## bond scission of adsorbed CH<sub>3</sub>CH<sub>2</sub>CH<sub>2</sub>CH that gives CH<sub>3</sub>CH<sub>2</sub>CH<sub>2</sub>C* and H* on ruthenium (10-15)
r2SCAN+rVV10//rev-vdW-DF2 results
remark: not checked against measurements
energy of reaction with all species adsorbed separately: -0.81 eV